{"formula": "MgMnSi2O6 clinopyroxene", "sg": "P2_1/c, No. 14", "case": "element: Mg", "xc": "r2SCAN+U", "average magnesium binding energy [eV]": 6.03, "average potential vs. Mg metal for complete Mg removal [V]": 3.02, "volume expansion on Mg insertion, relative to the empty host [%]": 10.7, "E_hull of the fully Mg-depleted phase (that phase excluded from the hull) [meV per atom]": 91, "energy above hull after full Mg removal [meV per atom]": 91}